Computed values

amorphous Ge-Pb-O (cation ratio Ge:Pb = 84:16) by r2SCAN+rVV10 (remark: a learned potential made the glass) → mass per unit volume 4.70 g/cm3
amorphous Ga50Sn23Zn18Zr9 oxide by r2SCAN+rVV10 (remark: a learned potential made the glass; this method failed its lab check; its conductivities tend to be low) → AF thermal conductivity at 100 K 0.462 W/mK, AF thermal conductivity at 150 K 0.620 W/mK, AF thermal conductivity at 200 K 0.728 W/mK, AF thermal conductivity at 250 K 0.803 W/mK, AF thermal conductivity at 400 K 0.922 W/mK, AF thermal conductivity at 500 K 0.959 W/mK
amorphous Zn80Al20 oxide by r2SCAN+rVV10 (remark: a learned potential made the glass) → mean Born effective charge of aluminum 2.67 e, mean Born effective charge of oxygen -1.98 e, mean Born effective charge of zinc 2.06 e
amorphous Se-As-Ga-Ge (28 at.% As, 12 at.% Ga and 11 at.% Ge, balance Se) by DFT (r2SCAN) (remark: a learned potential made the glass) → static k value 13.198
amorphous W-N-Zr (39 at.% N and 5 at.% Zr, balance W) by DFT (r2SCAN) (remark: a learned potential made the glass; this method failed its lab check) → total thermal conductivity κ_tot at 100 K 1.26 W/mK, total thermal conductivity κ_tot at 150 K 1.78 W/mK, total thermal conductivity κ_tot at 200 K 2.27 W/mK, total thermal conductivity κ_tot at 250 K 2.77 W/mK, total thermal conductivity κ_tot at 400 K 4.27 W/mK, total thermal conductivity κ_tot at 500 K 5.29 W/mK
amorphous Se-As-Ge-P (18 at.% As, 16 at.% Ge and 7 at.% P, balance Se) by r2SCAN+rVV10 (remark: a learned potential made the glass) → electronic dielectric constant 7.04, ε_static 9.52
amorphous Y-doped Al2O3 (21 cation % Y) by DFT (r2SCAN) (remark: a learned potential made the glass) → static k value 10.324
amorphous hafnium lanthanum strontium oxide (Hf0.59La0.32Sr0.09O1.75) by r2SCAN+rVV10 (remark: a learned potential made the glass; this method failed its lab check; its conductivities tend to be low) → AF thermal conductivity at 100 K 0.401 W/mK, AF thermal conductivity at 150 K 0.535 W/mK, AF thermal conductivity at 200 K 0.630 W/mK, AF thermal conductivity at 250 K 0.696 W/mK, AF thermal conductivity at 400 K 0.796 W/mK, AF thermal conductivity at 500 K 0.826 W/mK
amorphous SiAlZrON (32.9 at.% Si, 4.9 at.% Al, 2.8 at.% Zr, 20.2 at.% O and 39.2 at.% N) by r2SCAN+rVV10 (remark: a learned potential made the glass) → mass per unit volume 3.15 g/cm3
amorphous Se-S-Ge-As-Ga (20.6 at.% S, 20 at.% Ge, 16 at.% As and 15 at.% Ga, balance Se) by a learned potential → mass per unit volume 4.221 g/cm3, atomic number density 38.504 atoms/nm³, average coordination number Z 2.993
amorphous SiAlBON (24.1 at.% Si, 10 at.% Al, 6 at.% B, 34.7 at.% O and 25.1 at.% N) by r2SCAN+rVV10 (remark: a learned potential made the glass) → harmonic vibrational heat capacity per unit mass at 500 K 1.01 J g⁻¹ K⁻¹, harmonic vibrational heat capacity per unit mass at 600 K 1.08 J g⁻¹ K⁻¹
amorphous IGO (In:Ga = 54:46) by r2SCAN+rVV10 (remark: a learned potential made the glass) → density (d) 6.261 g/cm3, elastic modulus (E) 116.139 GPa, avg. CN of cations 5.192, mean bond length 2.051 Å, energy of formation -1.887 eV atom⁻¹
amorphous Al65Si35 oxynitride with 50% N by r2SCAN+rVV10 (remark: a learned potential made the glass; this method failed its lab check; its conductivities tend to be low) → AF thermal conductivity at 100 K 0.522 W/mK, AF thermal conductivity at 150 K 0.836 W/mK, AF thermal conductivity at 200 K 1.08 W/mK, AF thermal conductivity at 250 K 1.25 W/mK, AF thermal conductivity at 400 K 1.56 W/mK, AF thermal conductivity at 500 K 1.66 W/mK
amorphous Se-Si (27 at.% Si, balance Se) by r2SCAN+rVV10 (remark: a learned potential made the glass; this method failed its lab check; its conductivities tend to be low) → AF thermal conductivity at 600 K 0.142 W/mK
amorphous Hf51Sr30Zr19 oxide by r2SCAN+rVV10 (remark: a learned potential made the glass) → electronic dielectric constant 3.92, ε_static 16.9
amorphous Si2N2O, substitutional Cu impurity at the Si site (CuSi), averaged over sites, Fermi level at the valence band maximum, referenced to fcc Cu and bulk elemental Si by DFT (r2SCAN) (remark: the same calculation in HSE06 failed its lab check in oxides; a learned potential made the glass) → ΔHf of the defect, charge state 0 7.16 eV, ΔHf of the defect, charge state -1 7.59 eV, ΔHf of the defect, charge state -2 9.35 eV
amorphous Se-Ge-Si (36 at.% Ge and 9 at.% Si, balance Se) by r2SCAN+D3 (remark: a learned potential made the glass) → ΔEf -0.206 eV atom⁻¹
amorphous silicon lithium aluminum oxide (Si0.5Li0.32Al0.18O1.43) by r2SCAN+rVV10 (remark: a learned potential made the glass) → density (d) 2.453 g/cm3, elastic modulus (E) 75.009 GPa, avg. CN of cations 4.020, mean bond length 1.783 Å, energy of formation -2.915 eV atom⁻¹
amorphous B0.44C0.56:H (25 at.% H, density 2.004 g/cm³) by r2SCAN+rVV10 (remark: a learned potential made the glass) → harmonic vibrational heat capacity per unit mass at 100 K 0.192 J g⁻¹ K⁻¹, harmonic vibrational heat capacity per unit mass at 150 K 0.394 J g⁻¹ K⁻¹, harmonic vibrational heat capacity per unit mass at 200 K 0.617 J g⁻¹ K⁻¹, harmonic vibrational heat capacity per unit mass at 250 K 0.842 J g⁻¹ K⁻¹, harmonic vibrational heat capacity per unit mass at 300 K 1.06 J g⁻¹ K⁻¹, harmonic vibrational heat capacity per unit mass at 400 K 1.42 J g⁻¹ K⁻¹
amorphous IGZO (In:Zn:Ga = 51:37:12) by DFT (r2SCAN) (remark: a learned potential made the glass) → static k value 15.714
amorphous Zr80Hf20 oxide by r2SCAN+rVV10 (remark: a learned potential made the glass; this method failed its lab check; its conductivities tend to be low) → AF thermal conductivity at 600 K 1.16 W/mK
amorphous aluminum strontium hafnium oxide (Al0.59Sr0.29Hf0.12O1.415) by r2SCAN+rVV10 (remark: a learned potential made the glass) → Cahill-Pohl minimum thermal conductivity at 300 K 1.0 W/mK, Cahill–Pohl κ_min in the high-temperature limit 1.1 W/mK, vL 5.58 km/s, transverse acoustic velocity 3.01 km/s
amorphous SrTiO3 by r2SCAN+rVV10 (remark: a learned potential made the glass) → harmonic vibrational heat capacity per unit mass at 100 K 0.241 J g⁻¹ K⁻¹, harmonic vibrational heat capacity per unit mass at 150 K 0.349 J g⁻¹ K⁻¹, harmonic vibrational heat capacity per unit mass at 200 K 0.427 J g⁻¹ K⁻¹, harmonic vibrational heat capacity per unit mass at 250 K 0.485 J g⁻¹ K⁻¹, harmonic vibrational heat capacity per unit mass at 300 K 0.527 J g⁻¹ K⁻¹, harmonic vibrational heat capacity per unit mass at 400 K 0.581 J g⁻¹ K⁻¹
amorphous silicon lanthanum zirconium oxide (Si0.7La0.25Zr0.05O1.875) by r2SCAN+rVV10 (remark: a learned potential made the glass; this method failed its lab check; its conductivities tend to be low) → AF thermal conductivity at 600 K 0.810 W/mK